Computed values

We ran PBE0 on Sr4GeSeCl2 (P2/m) and found that its E_onset (α = 10 μm⁻¹) is 2.018 eV, its optical reflectance for 589 nm light is 23.53 %, its refractive index at 589 nm is 2.757, its optical constant k at λ = 589 nm is 0.555, its refractive index at 193 nm is 1.819 and its optical constant k at λ = 193 nm is 1.130.

We ran r2SCAN on Ca4TeSF4 (Cmmm) and found that its E_onset (α = 10 μm⁻¹) is 3.648 eV, its optical reflectance for 589 nm light is 13.70 %, its refractive index at 589 nm is 2.176, its optical constant k at λ = 589 nm is 0.000, its refractive index at 193 nm is 1.803 and its optical constant k at λ = 193 nm is 1.880.

We ran GW (G₀W₀@HSE06) on Ca5Bi2O2 (P4/mmm) (+3.6% biaxial strain in the (001) plane, other dimensions held) and found that its E_onset (α = 10 μm⁻¹) is 2.674 eV, its optical reflectance for 589 nm light is 23.82 %, its refractive index at 589 nm is 2.906, its optical constant k at λ = 589 nm is 0.000, its refractive index at 193 nm is 1.193 and its optical constant k at λ = 193 nm is 2.134.

We ran r2SCAN+rVV10 on cubic ZrPbO3 and found that its E_onset (α = 10 μm⁻¹) is 3.539 eV, its optical reflectance for 589 nm light is 19.97 %, its refractive index at 589 nm is 2.616, its optical constant k at λ = 589 nm is 0.000, its refractive index at 193 nm is 2.513 and its optical constant k at λ = 193 nm is 2.002. When ZrPbO3 (Pbam) is measured, the refractive index is 2.16 (at 589 nm, least principal value).

We ran r2SCAN on ZnLuAlSe4 (I-4) and found that its E_onset (α = 10 μm⁻¹) is 3.604 eV, its optical reflectance for 589 nm light is 19.70 %, its refractive index at 589 nm is 2.596, its optical constant k at λ = 589 nm is 0.000, its refractive index at 193 nm is 1.930 and its optical constant k at λ = 193 nm is 1.800.

We ran PBEsol on CdLi4N2 (C2/m) (under biaxial strain of +2.4% in the (0001) plane) and found that its E_onset (α = 10 μm⁻¹) is 1.972 eV, its optical reflectance for 589 nm light is 32.20 %, its refractive index at 589 nm is 3.470, its refractive index at 193 nm is 1.505 and its optical constant k at λ = 193 nm is 1.233.

When CdRb2CsF5 (Immm) is calculated with HSE06, the E_onset (α = 10 μm⁻¹) is 7.803 eV, the optical reflectance for 589 nm light is 3.542 %, the refractive index at 589 nm is 1.464, the optical constant k at λ = 589 nm is 0.000, the refractive index at 193 nm is 1.584 and the optical constant k at λ = 193 nm is 0.000.

When Mg4SSe2Te (Fmm2) is calculated with DD-r2SCANH, the E_onset (α = 10 μm⁻¹) is 5.204 eV, the optical reflectance for 589 nm light is 12.48 %, the refractive index at 589 nm is 2.093, the optical constant k at λ = 589 nm is 0.000, the refractive index at 193 nm is 3.178 and the optical constant k at λ = 193 nm is 1.228.

We ran TASK on Ag2GeSTe2 (Cmc2_1) (under uniaxial strain of +1.6% in the [100] direction) and found that its E_onset (α = 10 μm⁻¹) is 1.239 eV, its optical reflectance for 589 nm light is 26.33 %, its refractive index at 589 nm is 2.889, its optical constant k at λ = 589 nm is 0.750, its refractive index at 193 nm is 1.944 and its optical constant k at λ = 193 nm is 1.703.

When ReRb3O4 (Imm2) (under uniaxial strain of +2.4% in the [001] direction) is calculated with TASK, the E_onset (α = 10 μm⁻¹) is 4.610 eV, the optical reflectance for 589 nm light is 8.147 %, the refractive index at 589 nm is 1.799, the optical constant k at λ = 589 nm is 0.000, the refractive index at 193 nm is 2.387 and the optical constant k at λ = 193 nm is 1.297.

When ordered Si0.5Sn0.5 (P6_3mc) is calculated with HSE06, the E_onset (α = 10 μm⁻¹) is 2.246 eV, the optical reflectance for 589 nm light is 40.39 %, the refractive index at 589 nm is 4.471, the optical constant k at λ = 589 nm is 0.261, the refractive index at 193 nm is 0.925 and the optical constant k at λ = 193 nm is 2.582.

When Al2BiLaO6 (P-3m1) (lattice parameters set to LaYAl2O6 values) is calculated with PBEsol, the E_onset (α = 10 μm⁻¹) is 3.873 eV, the optical reflectance for 589 nm light is 15.85 %, the refractive index at 589 nm is 2.323, the optical constant k at λ = 589 nm is 0.000, the refractive index at 193 nm is 2.146 and the optical constant k at λ = 193 nm is 1.063.

When Ta2O5 (Pnma) is calculated with HSE06, the E_onset (α = 10 μm⁻¹) is 5.026 eV, the optical reflectance for 589 nm light is 12.61 %, the refractive index at 589 nm is 2.101, the optical constant k at λ = 589 nm is 0.000, the refractive index at 193 nm is 2.380 and the optical constant k at λ = 193 nm is 1.323. Experiment gives Ta2O5 (phase not stated) a refractive index of 2.28 (at 400 nm).

When Cs5AuO2S (P4/mmm) is calculated with B1WC, the E_onset (α = 10 μm⁻¹) is 3.714 eV, the optical reflectance for 589 nm light is 9.243 %, the refractive index at 589 nm is 1.874, the optical constant k at λ = 589 nm is 0.000, the refractive index at 193 nm is 1.749 and the optical constant k at λ = 193 nm is 0.942.

When V2Se5 (Pmmn) is calculated with rev-vdW-DF2, the E_onset (α = 10 μm⁻¹) is 0.557 eV, the optical reflectance for 589 nm light is 42.86 %, the refractive index at 589 nm is 3.625, the optical constant k at λ = 589 nm is 1.996, the refractive index at 193 nm is 1.167 and the optical constant k at λ = 193 nm is 0.939.

We ran r2SCAN on PtAgKF6 (P312) (under biaxial strain of +1% in the (0001) plane) and found that its E_onset (α = 10 μm⁻¹) is 2.477 eV, its optical reflectance for 589 nm light is 7.874 %, its refractive index at 589 nm is 1.780, its optical constant k at λ = 589 nm is 0.000, its refractive index at 193 nm is 1.487 and its optical constant k at λ = 193 nm is 0.617.